At the r2SCAN with spin-orbit coupling level, Y17Bi6AlO36 (P1) shows a r2SCAN spin splitting at the valence band maximum of 8 meV, a linear spin-splitting coefficient at the valence band maximum (r2SCAN) of 0.07 eV Å, a Rashba character of the spin texture around the valence band maximum in r²SCAN of 60 %, a fraction of the valence-band-edge spin texture along a single axis (r2SCAN) of 86 % and an overall uniaxial spin fraction at the valence band maximum in r²SCAN of 85 %.